Computed values

rVV10 predicts that InGa₃Al₄Se₈ [#156] has a calculated widest gap near the Fermi level of 0.729 eV and a calculated gap between filled and empty levels of 0.729 eV.
r²SCAN predicts that neutral Va_Te (next to 4 Zn) in Be₂Zn₂STe₃ [#115] (supercell of 32 atoms) has a calculated widest gap near the Fermi level of 1.133 eV and a calculated gap between filled and empty levels of 1.133 eV.
HSE06 gives Se_Sb (next to 1 Al, 1 Ga and 2 In) in InGaAlSb₃ [#8] (1/18 substitution) a calculated widest gap near the Fermi level of 0.695 eV and a calculated gap between filled and empty levels of 0.000 eV.
optB88-vdW predicts that Ba_Y in orthorhombic perovskite LaYO₃ (25% Ba doping) has a calculated widest gap near the Fermi level of 3.361 eV and a calculated gap between filled and empty levels of 0.640 eV.